HSE06 gives a H_i-Va_O pair in quartz (silica) [#154] (charge 0, spin 1/2, about C1 symmetry, nucleus: Si with 3 O at 1.62 to 1.64 Å, with the most spin) (remark: this charge is never the stable one; the isotropic part lacks core polarization) a Si-29 contact hyperfine constant of -1168 MHz and an axial component b of the ²⁹Si hyperfine tensor (A∥ = a + 2b) of -59.1 MHz.
r2SCAN+rVV10 predicts that a slab model of the orthorhombic Pca21 HfO2 (011) surface (free-standing, 8 cation layers) (polar axis c, with 2 × (O replaced by 2 F) on each face per 37 Å² cell) (remark: not checked against measurements) has a ΔE_bulk of the parent phase relative to the m-phase (P21/c) of 44.8 meV per cation and an E_vac at the face with positive polarisation charge referenced to E_vac at the face with negative polarisation charge of -1.94 eV.
rev-vdW-DF2 gives the reaction CH3OH* → CH3* + OH* on Al/Rh-terminated RhAl(110) (remark: not checked against measurements) a surface reaction energy ΔE, each adsorbate in its own cell of -0.62 eV.
PBEsol predicts that TiO2 (anatase, 8 f.u.) with Ti partially replaced by 2 Ga and 2 Sb (lowest arrangement found, stress-free, space group P2) (remark: not checked against measurements) has a calculated bandgap of 2.8 eV.
r²SCAN gives the H2O/2OH defect from one additional water molecule in amorphous In-Ga-Zn-O (cation composition 4:1:1) (at a site beside a void where it rests at charge 0 as two hydroxyls, with O bonded to Zn at 2.08 Å, In at 2.26 Å, In at 2.26 Å, and O bonded to In at 2.09 Å, In at 2.17 Å, Fermi level at the conduction band minimum, against water vapour) (remark: a learned potential made the glass; not checked against measurements, and a related check on crystals missed; without dispersion; one site in one model) an energy of formation for charge state 0 of -1.03 eV.
r2SCAN+rVV10 gives one silver atom on an unsupported 1T-PtS2 monolayer with two sulfur vacancies, one on each side, at the closest possible distance (where it lands) (remark: this method missed its lab check) a perpendicular distance from the mid-plane of the sheet of 1.74 Å.
RPBE//r2SCAN+rVV10 predicts that p-toluidine adsorbed on bare (110) face of tungsten (1.13 nm² cell) (remark: not checked against measurements) has a molecular adsorption energy, E(surface + molecule) − E(surface) − E(molecule) of -1.25 eV.
LDA predicts that monolayer MoSSe (Se-Mo-S from bottom to top) on monolayer WSe2 with AbA CbC stacking (sites lettered from the bottom, anions in capitals, strained to a common lattice) (remark: not checked against measurements) has an energy of the valence band top measured from the vacuum level above of -6.067 eV and a conduction-band minimum (CBM) measured from the upper-surface vacuum level of -4.701 eV.
r²SCAN gives the point defect C_i in NiSi (nickel monosilicide) [#62] (remark: not checked against measurements) a formation energy relative to the most stable C site in the extreme Ni-rich limit, where a native defect has zero formation energy of 0.90 eV, a formation energy relative to the most stable C site in the extreme Si-rich limit, where a native defect has zero formation energy of 1.76 eV and a formation energy relative to the most stable C site, at the midpoint of the chemical potential range of 0.71 eV.
ωB97M-V/C-PCM//B3LYP-D4 gives the H3O⁺-assisted cleavage of the Si–N bond of Si(OH)3-NHSi(OH)3 (a Si3N4 model cluster) by HF in water (3 further explicit waters, etchant at 1 mol/L, its parts already together, associative path) (remark: this method missed its lab check; ωB97M-V's Si-N barriers are far below those from measured etch rates) an effective activation Gibbs energy at 25 °C (maximum rise above the lowest preceding minimum, reactants included) of 17.2 kJ/mol and a log10(k_Eyring/s⁻¹) per bond at 25 °C with 1 mol/L pre-associated etchant of 9.8.
r2SCAN+rVV10//rev-vdW-DF2 gives Al(CH3)ClF* dissociation to AlClF* + CH3* on Al3Ti(110)-Al (remark: this method puts whole depositions too far uphill) a surface reaction energy ΔE, each adsorbate in its own cell of 0.50 eV.
HSE06 gives monoclinic (P21/c) HfO2 with Mn on 9.38% of the cation sites and compensating vacancies on 4.69% of the O sites (stress-free, one quasi-random Hf29Mn3O61 cell) (remark: not checked against measurements) a one third of the trace of the optical dielectric tensor of 4.17.
r2SCAN with semicore states predicts that an amorphous ternary oxide containing indium and gallium in a mole ratio of 3 to 1 (defect-free) (remark: such values missed their lab check, which had only other elements; a learned potential made the glass) has an average magnitude of the ¹¹⁵In quadrupole coupling constant C_Q (mean of 4 melt-quenched structures) of 223 MHz, a ¹¹⁵In NMR quadrupolar coupling C_Q (mean absolute value, minimum over 4 melt-quench models) of 210 MHz, a mean absolute ¹¹⁵In quadrupolar coupling constant C_Q (maximum of 4 quenched samples) of 236 MHz and a scatter (1σ) of the mean size of the quadrupole coupling C_Q of ¹¹⁵In (over 4 quenched samples) of 13 MHz.
a collision-limit estimate on r2SCAN-D4//PBE0-D3(BJ) predicts that the gas-phase reaction [V(SH)4]2 → 2 V(SH)4 (remark: not checked against measurements; a ground state's spin is unsure) has an upper-limit estimate of log10(k∞ / s⁻¹) at T = 200 °C of 12.7.
r2SCAN + T-matrix and Boltzmann transport predicts that Be on C's site in 4H-SiC [P63mc] (4H polytype, quasi-cubic (k) C site, charge -2, no free-carrier scattering, 1e20 defects/cm³, averaged over directions) (remark: this method missed its lab check on dopants that give free carriers; the change in the bonds probably reaches beyond the atoms calculated) has a κ_lat at 300 K with the defects modeled as pure mass disorder of 426 W/m·K.
r2SCAN+rVV10 predicts that a free-standing (101) film of 8 cation layers cut from polar orthorhombic (Pca21) ZrO2 (polar axis c, at -3% biaxial strain, with 1 × (OH⁻ added on the positive face and H⁺ added on the negative face) per 35 Å² cell) (remark: not checked against measurements) has a distance between cation planes 1 and 2, counting from the positively polarised side of 1.739 Å, a distance between cation planes 2 and 3, counting from the positively polarised side of 1.853 Å, a distance between cation planes 3 and 4, counting from the positively polarised side of 1.882 Å, a distance between cation planes 4 and 5, counting from the positively polarised side of 1.882 Å, a distance between cation planes 5 and 6, counting from the positively polarised side of 1.858 Å and a distance between cation planes 6 and 7, counting from the positively polarised side of 1.958 Å.